Computed values

When the transition state of the gas-phase protolysis Ir(CH2CHCH2)(CO)3 + HI → IrI(CO)3 + CH3CHCH2 (singlet path) is calculated with ωB97X-D3(BJ), the H···C separation in the nascent bond is 1.72 Å and the MBO of the forming H–C bond is 0.21.
When N at the P position in zinc-blende aluminum phosphide (uncharged) is calculated with PBEsol (partly with r2SCAN force constants) + T-matrix and Boltzmann transport (remark: the same calculation in r2SCAN missed its lab check), the lattice thermal conductivity (LTC) with 1 × 10^17 defects/cm^3 at room temperature is 82.6 W/mK, the lattice thermal conductivity κL (300 K, 1e18 defects/cm³) is 82.2 W/mK, the κL at room temperature with 1 × 10¹⁹ defects/cm³ is 78.9 W/mK, the phononic thermal conductivity at room temperature with 1 × 10²⁰ defects per cubic centimeter is 61.1 W/mK and the kL (300 K, defect conc. 1e21 cm⁻³) is 31.5 W/mK.
When the reaction YCl3* + TMEDA(g) → YCl3(TMEDA)* (TMEDA = tetramethylethylenediamine) at a top Y atom (originally bonded to 5 O) on clean bixbyite Y2O3(111) (A = 1.94 nm² per surface cell) is calculated with r2SCAN+rVV10 (remark: not checked against measurements; a state may be metastable), the ligand-uptake reaction energy is 0.22 eV.
We ran rev-vdW-DF2 on CH3CH2C on the Si-terminated (10-12) surface of TaSi2 (remark: this method missed its lab check) and found that its energy of formation from CH4(g) and H2(g) is 1.82 eV.
We ran PBEsol on HSE06 geometries on the model's only Si atom bonded to three Ge and one Si in the Si0.75Ge0.25 in a stack of nitrided SiO2 on Si0.75Ge0.25(110) strained to Si (remark: atoms' shifts narrowly missed their lab check; one small model of the interface; the frozen core made Si's shifts 12% too large in test molecules) and found that its initial-state Si 2p binding-energy shift (relative to the mean line inside the Si0.75Ge0.25) is 0.08 eV.
We ran r2SCAN ΔSCF on r2SCAN+rVV10 geometries on a Cl atom (bonded to Si, and to Mg of the surface; one of 4 alike) of intact adsorbed SiCl4 on bare MgO(100) surface (adsorbate coverage of 0.71 per nm²) (remark: not checked against measurements; a bond of the surface opens) and found that its Cl 2p3/2 BE shift (reference: Cl attached to Si in SiCl4 vapor) is -2.84 eV, its initial-state contribution to the chlorine 2p3/2 chemical shift from chlorine bonded to silicon in SiCl4 vapour is -1.64 eV and its final-state component ΔE_final of the Cl 2p3/2 shift from Cl bonded to Si in SiCl4 gas is -1.20 eV.
When P_Co in CoSi2(110) (top surface layer, Co/Si-terminated) is calculated with r2SCAN+rVV10 on rescaled rev-vdW-DF2 geometries (remark: the same calculation in rev-vdW-DF2 missed its lab check on pure metals), the reaction energy for substituting P for Co, consuming PH3(g) and releasing 3/2 H2(g) and ferromagnetic Co(s) is -0.19 eV and the segregation energy relative to the equivalent site 3.8 Å below the surface (negative if this site is favored) is -1.53 eV.
When the reaction IrH(PF3)3* → IrH(PF3)2* + PF3* on Ir(111) is calculated with rev-vdW-DF2 (remark: this method missed its lab check; the saddle is mainly another motion than the bond's breaking), the ETS − EIS, with the adsorbed reactant as initial state is 0.04 eV.
We ran scalar-relativistic r2SCAN on an isolated neutral P–I atom pair (lowest-energy spin-unrestricted solution found) and found that its number of spin-up minus spin-down electrons with the atoms 2 Å apart is 2 and its number of spin-up minus spin-down electrons with the atoms 2.2 Å apart is 2.
We ran scalar-relativistic PBE0 on an isolated neutral N–Te atom pair (most stable electronic state found, E = 0 for the dissociated atoms) (remark: not checked against measurements) and found that its pair potential V(r) at r = 0.45 Å is 1032.6 eV, its pair potential V(r) at r = 0.5 Å is 766.4 eV, its pair potential V(r) at r = 0.6 Å is 434.9 eV, its pair potential V(r) at r = 0.7 Å is 259.0 eV, its pair potential V(r) at r = 0.8 Å is 161.6 eV and its pair potential V(r) at r = 0.9 Å is 103.7 eV.
We ran DFT-LDA on wurtzite ZnO with tin substituted on 4.17% of cation sites and a compensating cation-vacancy concentration of 4.17% of cation sites (stress-free, Zn44Sn2O48 SQS supercell, one configuration) (remark: not checked against measurements; the gap is narrow, which makes responses unsure) and found that its square of the thickness-mode electromechanical coupling factor kt is 14.9 %.
When peracetic acid (PAA) oxidation of the Si–Si bond of the Si model cluster SiH2(OH)–SiH2F in aqueous solution (microsolvated by 3 additional H2O, c(etchant) = 1 mol/L, oxidation in multiple steps) is calculated with LC-ωPBE-D3(BJ)/SMD//B3LYP-D4 (remark: this method missed its lab check; the change with temperature is unreliable), the common logarithm of the transition-state theory (TST) rate per bond per second in 1 molar etchant at 80 °C is -0.8.
When the reaction Si-O + H2 → Si-H + H-O of one molecule with one Si-O bond in porous methylated silica glass (SiCOH) containing two CH3 groups per three Si (modeled by Si27C18O45H54) (one representative site, d(Si–O) = 1.63 Å, ∠Si–O–Si = 133°, attacked Si bound to 3 O + 1 C, leaving O to 2 Si) is calculated with PBE0-D3(BJ) on r2SCAN+rVV10 geometries (remark: the same calculation in r2SCAN+rVV10 missed its lab check on reaction energies; the glass is a bond-switching model), the energy of reaction from the separated gas molecule and glass, negative when energetically favored is 1.21 eV.
When a neutral vacant O site in tetragonal ruthenium dioxide [P4_2/mnm, tetragonal] (Δμ_O = 0 relative to the pure element) is calculated with r2SCAN meta-GGA (remark: not checked against measurements; run without spin, though r2SCAN would give the crystal moments), the defect formation energy is 3.98 eV.
When the etch step (*O)3SiF + CF4(g) → (*O)2SiF2 + *OCF3 (CF4 breaking the Si-O back bond) on amorphous SiO2 with a surface OH density of 4.1 nm⁻² (Si site with initial bond lengths Si-F 1.56 Å and Si-O 1.61, 1.62, 1.63 Å, breaking the 1.63 Å bond, 1.45 nm² cell) is calculated with transition-state theory on rev-vdW-DF2//r2SCAN+rVV10 (remark: r2SCAN+rVV10 missed its lab check on barriers; one patch of a glass that a learned potential made; one site of one small amorphous model; the surface is metastable, as it has a lower form), the decadic logarithm of the barrier-crossing frequency per vacant site in s⁻¹ from the gas at 1 Torr and 25 °C is -38.6, the decadic logarithm of the barrier-crossing frequency per vacant site in s⁻¹ from the gas at 1 Torr and 250 °C is -21.1, the decadic logarithm of the barrier-crossing frequency per vacant site in s⁻¹ from the gas at 1 Torr and 600 °C is -11.5, the log base 10 of the per-second reaction rate constant of the adsorbed species at 25 °C is -36.7, the log base 10 of the per-second reaction rate constant of the adsorbed species at 250 °C is -15.9 and the log base 10 of the per-second reaction rate constant of the adsorbed species at 600 °C is -4.7.
We ran TASK on an O vacancy with added N near the interface of amorphous Al2O3 on amorphous InGa3Zn2O8 (0.7 Å into the amorphous Al2O3 from interface 1) (remark: one site in one model; the same calculation in HSE06 missed its lab check) and found that its E(0/-1) − EV, with EV of amorphous InGa3Zn2O8 is 1.23 eV.
We ran optB88-vdW//rev-vdW-DF2 on Mo(PhEt) adsorbed on Mo(321) (PhEt: ethylbenzene) (remark: the same calculation in rev-vdW-DF2 missed its lab check) and found that its formation energy E_f with respect to solid molybdenum and gaseous CH4 and H2 is 5.37 eV.
We ran r2SCAN meta-GGA on Cl at the fcc Cu Σ13 (320)[001] symmetric tilt boundary (substitutional at a Cu site 0.7 Å from the GB plane, one solute per 0.69 nm²) (remark: this method missed its lab check) and found that its segregation energy ΔE_seg from a bulk Cu substitutional site (negative if bound) is -0.71 eV.
We ran DLPNO-CCSD(T)/CBS//B3LYP-D4 plus ωB97M-V/SMD solvation on the aqueous cleavage of the Ge-O bond of Ge(OH)3-OSiH3 (a cluster model of SiGe's oxide) by HF (3 further explicit waters, etchant at 1 mol/L, associative path) (remark: this method missed its lab check) and found that its overall free-energy barrier ΔG‡ (25 °C, largest climb from the reactants or any earlier minimum) is 47.9 kJ mol⁻¹ and its common logarithm of the transition-state theory (TST) rate per bond per second in 1 molar etchant at 25 °C is 4.4.
We ran PBE0-D3(BJ)//ωB97X-D3(BJ) on the gas-phase dissociative electron attachment e⁻ + SnMe2F2 → SnMeF2⁻ + CH3 (remark: not checked against measurements) and found that its minimum energy thermochemically required for the reaction at 0 K is 0.10 eV.
We ran PBEsol ΔSCF on r2SCAN+rVV10 geometries on a surface Ru atom (bonded to H, 6 Al and 4 Ru; level with the adsorbate-free surface's top heavy atom) beside reacted RuCp2 (split into C10H9Ru (on Al and Ru) and H (on Ru)) on bare RuAl(110) (coverage 1.00 per nm²) (remark: its lab check passed, but had no case like this; its calibration, in a metal, may not carry over; other products may be lower) and found that its Ru 3d5/2 binding energy (referenced to the Fermi level, calibrated to one measured line) is 278.61 eV.
When the aqueous Zr(OH)3-OZr(OH)3 + H2PO4⁻ reaction (Zr–O cleavage, ZrO2 cluster model) (microsolvated by 3 additional H2O, etchant at 1 M, associative route (new group binds the metal first), not the lowest identified) is calculated with LC-ωPBE-D3(BJ)/SMD//B3LYP-D4 (remark: this method missed its lab check; the metal has fewer neighbors than in many solids, so may react far more easily than its film; the metal may hold too few waters; ωB97M-V's barriers on metals are below measured ones; forms with a further bridge, which can be much lower, were left out), the overall free-energy barrier ΔG‡ (25 °C, largest climb from the reactants or any earlier minimum) is 56.4 kJ mol⁻¹.
We ran GGA-PBEsol on NiSi (MnP-type), (110) twin boundary, Co on Ni site (one segregated atom for every 0.68 nm² of boundary) (remark: not checked against measurements; the fracture surfaces are metastable) and found that its Rice-Wang strengthening energy per solute atom (positive = strengthening, negative = embrittling), solute in its most stable site on either fracture surface is 0.09 eV.
We ran PBE0-D3(BJ)//ωB97X-D3(BJ) on the gas-phase ion-pair formation e⁻ + SiF(NMe2) → SiF⁺ + NMe2⁻ + e⁻ (remark: not checked against measurements) and found that its minimum energy thermochemically required for the reaction at 0 K is 11.16 eV.